Cu7Pb [#225]; PBEsol; formation energy per atom 0.17 eV atom⁻¹
H5InMg [#71]; PBEsol; formation energy per atom 0.15 eV atom⁻¹
AlGeZr [#63]; MS2 (remark: doubtful: it includes the strain energy of another functional's geometry); formation energy per atom -0.62 eV atom⁻¹
Mo2Ta [#65]; PBEsol; formation energy per atom -0.15 eV atom⁻¹
N2Na2Ti [#164]; PBEsol; formation energy per atom -0.66 eV atom⁻¹
FeRh8 [#139]; r²SCAN (remark: doubtful: it includes the strain energy of another functional's geometry); formation energy per atom -0.01 eV atom⁻¹
Fe3Mn4Ni [#115]; r²SCAN (remark: doubtful: it includes the strain energy of another functional's geometry); formation energy per atom 0.41 eV atom⁻¹
Hf5Pd3 [P4/mmm]; r²SCAN+rVV10 (remark: doubtful: it includes the strain energy of another functional's geometry); formation energy per atom -0.55 eV atom⁻¹
C2Ga13 [#166]; BEEF-vdW; formation energy per atom 0.19 eV atom⁻¹
NiPdSi [#129]; HSE06; formation energy per atom -0.77 eV atom⁻¹
As4Hg2SiSn [#121]; r²SCAN; formation energy per atom 0.00 eV atom⁻¹
Co2Ir5RhZr8 [#8]; r²SCAN; formation energy per atom -0.76 eV atom⁻¹
CeAu2Ga2 [I4/mmm]; HSE06 (remark: doubtful: it includes the strain energy of another functional's geometry); formation energy per atom -0.82 eV atom⁻¹
Ga2Ti [#65]; optB86b-vdW (remark: doubtful: it includes the strain energy of another functional's geometry); formation energy per atom -0.47 eV atom⁻¹
HfZrTaSe6 [R3]; r²SCAN (remark: doubtful: it includes the strain energy of another functional's geometry); formation energy per atom -1.31 eV atom⁻¹
ordered Cd0.4Hg0.6Te [#160]; PET-MAD-S 1.6+D3(BJ) (machine-learned potential); formation energy per atom -0.33 eV atom⁻¹